Computed values

| formula | space group | case | method | remark | calculated bandgap energy [eV] | measured |
|---|---|---|---|---|---|---|
| tetragonal platinous sulfide | - | +2% equibiaxial strain in (001) | r2SCAN meta-GGA | - | 0.87 | unstrained PtS (P42/mmc): band gap = 0.64 eV (thermal gap) |
| tetragonal Co2FeMnNi2Pt2 | #123 | (001) in-plane biaxial strain of +2.4%, no out-of-plane cell relaxation | DFT (PBE) | - | 0.00 | - |
| rhombohedral InLiO6Sn2 | #146 | with the lattice vectors of LiInTi2O6 | DFT (PBEsol) | - | 2.53 | - |
| rhombohedral Cd6HgTe7 | #160 | +3% strain along [0001], no Poisson relaxation | DFT (PBE) | doubtful: the gap is so narrow that the bands may be crossed or inverted | 0.11 | - |
| W2Se3S | - | sheet, +0.5% biaxial strain in its plane | DFT (PBEsol) | - | 1.66 | - |
| cubic iron trichloride (FeCl3) | #221 | pressure: 6 GPa | SCAN | - | 1.13 | - |
| tetragonal tungsten diarsenide (WAs2) | #139 | with the lattice vectors of WSi2 | DFT (PBE) | - | 0.00 | - |
| rhombohedral BaC2F2O6Pb2 | #166 | -0.75% equibiaxial strain in (10-10) | HSE06@PBE | - | 5.25 | - |
| tetragonal Al2TaTi | #139 | - | DFT (PBE) | - | 0.00 | - |
| rhombohedral CoNi2Ru2Si10 | #160 | - | DFT (PBEsol) | - | 0.00 | - |
| rhombohedral I6PbSn | #146 | -1.6% [11-20] uniaxial strain | DFT-LDA | - | 0.60 | - |
| TaW6Mo | P2/m | -1% biaxial strain in the (001) plane | WC | - | 0.00 | - |
| FeCo3 | Cmmm | +2.25% uniaxial strain along [001] | DFT (PBE) | - | 0.00 | - |
| trigonal MgTe2Zn | #156 | - | HSE06 hybrid DFT | - | 2.09 | - |
| trigonal C3N3Nb2Zr4 | #164 | +3.6% strain along [11-20], no Poisson relaxation | DFT (PBEsol) | - | 0.00 | - |
| 2H delafossite copper indium oxide | - | - | PBEsol+U | - | 0.56 | - |